{"compound": "α-AlLiO2", "method": "PBE0@PBE", "calculated min. direct gap [eV]": 9.144}